DFT results

According to r2SCAN, Sr3OsO6 [P21/c] has a first-step CO2 uptake by mass of 4.0 %.